Calculated properties

We ran SevenNet-l3i5 (machine-learned potential) on Zr2O (#164) (remark: doubtful: it relaxed to a cell whose proportions differ from the given one's by over 8%) and found that its formation energy is -1.72 eV per atom. When PtGaSi (#129) is calculated with DFT-LDA (remark: doubtful: it includes the strain energy of another functional's geometry), the formation energy is -0.58 eV per atom. When CoCuO3 (#148) is calculated with r2SCAN meta-GGA, the formation energy is -0.93 eV per atom. When PtCu5Ni (P1) is calculated with r2SCAN+rVV10 (remark: doubtful: it includes the strain energy of another functional's geometry), the formation energy is -0.06 eV per atom. We ran r2SCAN+rVV10 on FeTa2S6 (C2/m) and found that its formation energy is -1.02 eV per atom. We ran r2SCAN meta-GGA on Nb5WPtAl (#25) and found that its formation energy is -0.30 eV per atom. We ran MACE-MPA-0 (machine-learned potential) on ordered Rb4Si0.5Ge0.5O4 (#1) and found that its formation energy is -1.89 eV per atom. We ran r2SCAN+rVV10+SOC on ZrNbAlC (#164) and found that its formation energy is -0.68 eV per atom. We ran r2SCAN meta-GGA on ordered In0.5GaAl0.5O3 (#148) and found that its formation energy is -2.23 eV per atom. When CdSn3At8 (#6) is calculated with HSE06 hybrid DFT (remark: doubtful: it includes the strain energy of another functional's geometry), the formation energy is -0.80 eV per atom. We ran r2SCAN meta-GGA on Ni2Cu2Al3 (#160) and found that its formation energy is -0.10 eV per atom. When SrCa2ZnO4 (Cmcm) is calculated with DFT (PBEsol), the formation energy is -2.57 eV per atom. We ran r2SCAN meta-GGA on Li4Al2GaBSe8 (#5) and found that its formation energy is -1.05 eV per atom. When Co3Ga2Al2 (#166) is calculated with DFT (PBEsol), the formation energy is -0.42 eV per atom. We ran PET-OMat-S (machine-learned potential) on Ta4NbGe (#38) and found that its formation energy is -0.10 eV per atom. We ran r2SCAN meta-GGA on ordered Hf0.75Zr0.25PdGe (#6) and found that its formation energy is -0.89 eV per atom. We ran r2SCAN meta-GGA on La3GaC (#12) and found that its formation energy is -0.40 eV per atom. When Bi3AsTe3 (P21/m) is calculated with r2SCAN meta-GGA (remark: doubtful: it includes the strain energy of another functional's geometry), the formation energy is -0.12 eV per atom. We ran HSE06 hybrid DFT on Sc2LiAgSe4 (#46) and found that its formation energy is -1.51 eV per atom. When Mg7In (#187) is calculated with DFT (PBEsol), the formation energy is -0.04 eV per atom. We ran r2SCAN meta-GGA on Ru2PtGa3 (#123) and found that its formation energy is -0.45 eV per atom. We ran PET-MAD-S 1.6 (machine-learned potential) on RaWF6 (#166) and found that its formation energy is -3.12 eV per atom. We ran PET-MAD-S 1.6 (machine-learned potential) on WRuB4 (#187) and found that its formation energy is -0.36 eV per atom. We ran revTPSS on ordered AgInTe0.5S1.5 (#5) (remark: doubtful: it includes the strain energy of another functional's geometry) and found that its formation energy is -0.28 eV per atom. When Ti6CN3 (P21/m) is calculated with HSE06 hybrid DFT (remark: doubtful: it includes the strain energy of another functional's geometry), the formation energy is -1.36 eV per atom. When Li2Cd2In2Te5Se (P1) is calculated with MACE-MPA-0 (machine-learned potential), the formation energy is -0.63 eV per atom. We ran HSE06 hybrid DFT on SrCuInS3 (P21/m) and found that its formation energy is -1.14 eV per atom. We ran PET-OMAD-S (machine-learned potential) on Y3PBi2 (#164) and found that its formation energy is -1.18 eV per atom. When In5NAsP2Sb (#6) is calculated with r2SCAN meta-GGA (remark: doubtful: it includes the strain energy of another functional's geometry), the formation energy is -0.12 eV per atom. When ordered Sn0.5Si0.3Ge0.2 (#8) is calculated with HSE06 hybrid DFT (remark: doubtful: it includes the strain energy of another functional's geometry), the formation energy is 0.12 eV per atom. When ordered Sn0.25Ge0.75SeS (#1) is calculated with r2SCAN+D3(BJ), the formation energy is -0.38 eV per atom. When IrRhNi2Al4 (R-3m) is calculated with DFT (PBEsol), the formation energy is -0.80 eV per atom.